Computed values

* clean Co(0001), surface Co atom (bonded to 9 Co, and to C of the adsorbate; 0.2 Å above the adsorbate-free surface's top heavy atom; one of 2 alike) beside reacted W(CO)6 (split into C5O5W (on Co) and CO (on Co)), adsorbate coverage of 1.19 per nm²: RPBE ΔSCF on r²SCAN+rVV10 geometries (remark: its lab check passed, but had no case like this; other products may be lower; about the mean of a spin-split line) core-level Co 2p3/2 binding-energy shift (relative to the substrate's own line) -0.20 eV
* clean (001) face of TiSi$_{2}$ in the C54 structure, C atom (bonded to 3 H and C; 2.9 Å above the adsorbate-free surface's top heavy atom) of intact adsorbed acetone, adsorbate coverage of 0.64 per nm²: PBEsol ΔSCF on r²SCAN+rVV10 geometries (remark: its lab check passed, but had no case like this; the thin slab distorts; the surface is metastable, as it has a lower form) core-level C 1s binding energy (from the Fermi level, calibrated to one measured line) 285.03 eV
* Ge–Sn bond cleavage in GeH$_{3}$-SnH$_{3}$ (a cluster model of GeSn) by F⁻ in aqueous solution, 3 additional explicit water molecules, 1 M etchant, direct pathway without adduct formation: DLPNO-CCSD(T)/CBS//B3LYP-D4 plus ωB97M-V/SMD solvation (remark: this method missed its lab check) Gibbs energy barrier at 25 °C (largest rise from the reactants or any minimum reached first) 161.1 kJ/mol, log10 of the Eyring rate per bond in s⁻¹ (25 °C, 1 mol/L of etchant) -15.4
* amorphous InGaZnO4 of low density (4.75 g/cm³), O atom (neighbours Ga at 1.85 Å (which has 4 O), In at 2.20 Å (4 O), In at 2.22 Å (5 O), In at 2.32 Å (4 O); 2.76 Å from the defect) at an O vacancy holding one H (charge 0; as H on metal; the missing O was bonded to 1 In, 1 Ga and 1 Zn; nearest metals In at 1.7 Å, Zn at 2.2 Å, Zn at 3.2 Å, In at 3.4 Å and Ga at 3.4 Å): r²SCAN (remark: not checked against measurements; a learned potential made the glass; this form is never the stable one in HSE06) isotropic ¹⁷O hyperfine coupling -52.2 MHz, principal ¹⁷O hyperfine value (smallest in size) -43.4 MHz, principal ¹⁷O hyperfine value (middle in size) -43.7 MHz, principal ¹⁷O hyperfine value (largest in size) -69.5 MHz
* O_ad on Cp/Rh(211) with a Cp surface density of 1.7 nm⁻², 1.78 nm² of surface per periodic cell: RPBE//rev-vdW-DF2 (remark: the same calculation in rev-vdW-DF2 missed its lab check on clean surfaces; the search may have missed a lower arrangement of the layer; the clean surface's cell may differ in width) change in adsorption energy from the clean surface (positive if weaker) -0.08 eV
* one Sb atom on free-standing pristine monolayer 1T-TiS2: r²SCAN+rVV10 (remark: this method missed its lab check) binding energy (at its deepest site, against the free atom, positive if bound) 1.53 eV, energy relative to the free atom (at the transition state for passing through) 1.76 eV, energy relative to bulk Sb (at its deepest site) 1.26 eV, energy relative to bulk Sb (at the transition state for passing through) 4.55 eV
* [Co(H$_{2}$O)$_{6}$]²⁺(aq) + C$_{3}$H$_{4}$N$_{2}$(aq) ⇌ [Co(C$_{3}$H$_{4}$N$_{2}$)(H$_{2}$O)$_{5}$]²⁺(aq) + H$_{2}$O, ligand, in any protonation state: pyrazole: ωB97M-V/SMD//B3LYP-D4 with no outer waters (remark: this method missed its lab check; the method's mean absolute error on like measurements is 8.1 log units) log10 of the binding constant at 25 °C 2.5, standard Gibbs energy of reaction at 25 °C -14.4 kJ/mol
* extra H atom at an interstitial site near the amorphous Al$_{2}$O$_{3}$/amorphous InGaZn$_{4}$O$_{7}$ interface, host a-Al$_{2}$O$_{3}$, depth from interface 1: 4.5 Å, bonded neighbors: 1 O at q = +1, 2 Al at q = -1: HSE (remark: one site in one model) net spin moment (charge state +1) 0.00 μB, length of the H atom's shortest bond, to O (charge state +1) 0.976 Å, intrinsic atomic orbital (IAO) charge of the H atom (charge state +1) 0.40 e
* an adlayer of atomic P on Al-terminated θ-CuAl2(001), 1.46 nm² cell: RPBE//rev-vdW-DF2 (remark: not checked against measurements; lies above a mixture of thinner and denser layers in rev-vdW-DF2) mean formation energy per adsorbate (2.7 per nm², against PH3(g) and H2(g)) -1.27 eV
* reaction Mo((CH3)3CN)2(N(CH3)2)2* → Mo((CH3)3CN)2(N(CH3)2)* + N(CH3)2* on Si-terminated tetragonal MoSi2(112): rev-vdW-DF2 (remark: this method missed its lab check; the saddle has no imaginary mode on a rigid slab; the barrier may be too low, as DFT didn't follow the whole path) activation barrier from the adsorbed reactant 0.30 eV, energy of the transition state relative to the gas-phase reactant -2.78 eV
* orthorhombic Nb$_{5}$B$_{6}$ (space group Cmmm, orthorhombic), r2SCAN cell and atomic positions, with b > c > a: LAK ballistic conductance per area (across the (111) plane) 0.584 ×10¹⁵ S/m²
* out-diffusion of hydrogen at the stepped (321) surface of molybdenum, initial state: most stable subsurface site down to 2.15 Å, final state: most stable surface site, 1.8 H atoms nm⁻²: r²SCAN+rVV10 on rescaled rev-vdW-DF2 geometries overall barrier (without zero-point energy) 0.11 eV
* pair of neutral Cr and Sb atoms in vacuum, lowest electronic state found, interaction energy divided by the bare nuclear Coulomb repulsion: scalar-relativistic r²SCAN (remark: not checked against measurements) screening function (1.3 Å apart) 0.00351, screening function (1.4 Å apart) 0.00248, screening function (1.5 Å apart) 0.00173, screening function (1.6 Å apart) 0.00119, screening function (1.8 Å apart) 0.000464, screening function (2 Å apart) 7.24e-05
* pristine Cu(111) compared to a-Ta$_{2}$O$_{5}$ with a surface OH density of 4.7 per nm², initial uptake of HfCl4 after the inhibitor pyridine (100 Pa; a layer with a one-molecule gap in each cell wherever it stays), precursor supplied at 10 Pa: transition-state theory on rev-vdW-DF2//r²SCAN+rVV10 (no better than guessing on published processes) (remark: this method missed its lab check on sticking probabilities; first steps on ideal surfaces, not a film's selectivity; one patch of a glass that a learned potential made; the limits are for a further step that takes 1 s or no time; the slab has a lower form; this approach missed its lab check on selectivity; uptake on Cu(111) is rough; uptake on Ta2O5 may be too high) lower limit of log10 of the uptake rate on Cu(111) over that on Ta2O5 (150 °C) -8.8, lower limit of log10 of the uptake rate on Cu(111) over that on Ta2O5 (250 °C) -10.2, lower limit of log10 of the uptake rate on Cu(111) over that on Ta2O5 (350 °C) -11.1, upper limit of log10 of the uptake rate on Cu(111) over that on Ta2O5 (150 °C) 0.0, upper limit of log10 of the uptake rate on Cu(111) over that on Ta2O5 (250 °C) 0.0, upper limit of log10 of the uptake rate on Cu(111) over that on Ta2O5 (350 °C) -0.1
* elementary step CHCHCCHCHO* + * → CCHCCHCHO* + H* on Ru(0001): rev-vdW-DF2 C-H distance in the transition state (breaking bond) 1.60 Å, magnitude of the transition state's imaginary frequency (rigid slab) 817 cm-1, net Bader charge on the adsorbate in the transition state -1.21 e, zero-point correction to the forward barrier -0.09 eV
* a-SiO$_{2}$ with a surface OH coverage of 4.1 per nm², reaction O-H* + Ti(NMe2)4 → O-Ti(NMe2)3* + HNMe2 (Ti(NMe2)4 = tetrakis(dimethylamido)titanium) at a full inhibitor layer of bis(dimethylamino)dimethylsilane (bound by SiMe2(NMe2)2 + H* → SiC4H12N* + C2H7N; 2.1 per nm²), less one molecule per cell,, surface cell area 1.45 nm², p = 10 Pa: transition-state theory on optB88-vdW//r²SCAN+rVV10 (remark: not checked against measurements; one patch of a glass that a learned potential made; the reference layer relaxed to a lower form; the slab has a lower form; with estimated vibrations) log10 of the net rate per site in s⁻¹, ignoring competing reactions (150 °C) 4.2, log10 of the net rate per site in s⁻¹, ignoring competing reactions (250 °C) 4.2, log10 of the net rate per site in s⁻¹, ignoring competing reactions (350 °C) 4.0